First-principles data

trigonal InSb$_{3}$N$_{2}$As$_{2}$ (space group P3m1, #156); PET-MAD-S 1.6 (machine-learned potential) (remark: without LO-TO splitting); ω$_{max}$(Γ) 579 cm^-1
tetragonal Ti-Pt compound Ti$_{2}$Pt (space group I4/mmm, #139); PBEsol (remark: without LO-TO splitting); ω$_{max}$(Γ) 327 cm^-1